[RPBE//rev-vdW-DF2] an adlayer of N(CH3)3 on Al/Cu-terminated θ-CuAl2(101), 1.41 nm² cell (remark: not checked against measurements): E_ads per adsorbate at 0.7 nm⁻² (average, negative = bound) = -0.23 eV, E_ads per adsorbate at 1.4 nm⁻² (average, negative = bound) = -0.09 eV, E_ads per adsorbate at 2.1 nm⁻² (average, negative = bound) = 0.03 eV, E_ads per adsorbate at 2.8 nm⁻² (average, negative = bound) = 0.12 eV
[RPBE//rev-vdW-DF2] an adlayer of CO on Rh(100), 1.16 nm² cell (remark: a forced packing, past saturation): E_ads per adsorbate at 15.5 nm⁻² (average, negative = bound) = -0.72 eV
[optB88-vdW//rev-vdW-DF2] N(CH3)3(ads) on RuAl(110), mixed Al–Ru termination, A = 1.01 nm² (remark: not checked against measurements; at best metastable in rev-vdW-DF2): E_ads per adsorbate at 3.0 nm⁻² (average, negative = bound) = -0.84 eV, E_ads per adsorbate at 3.9 nm⁻² (average, negative = bound) = -0.57 eV
[rev-vdW-DF2] CH3-covered Al/Cu-terminated η2-CuAl(001) surface (axes b < c < a), A = 1.23 nm² (remark: not checked against measurements; the surface itself rearranges; at best metastable in rev-vdW-DF2; may be far too high, as forms that rebuild the surface were set aside): E_ads per adsorbate at 10.6 nm⁻² (average, negative = bound) = -1.78 eV
[RPBE//rev-vdW-DF2] adlayer of CH3 on aluminum-terminated ZrAl3(110) with the D0₂₃ structure, A = 1.47 nm² (remark: not checked against measurements; the surface itself rearranges; at best metastable in rev-vdW-DF2; may be far too high, as forms that rebuild the surface were set aside): E_ads per adsorbate at 12.2 nm⁻² (average, negative = bound) = -0.93 eV
[r2SCAN+rVV10//rev-vdW-DF2] NO adlayer on Al-terminated Ni2Al3(10-11), A = 1.21 nm² (remark: not checked against measurements; the surface itself rearranges): E_ads per adsorbate at 9.9 nm⁻² (average, negative = bound) = -3.59 eV, E_ads per adsorbate at 10.8 nm⁻² (average, negative = bound) = -3.37 eV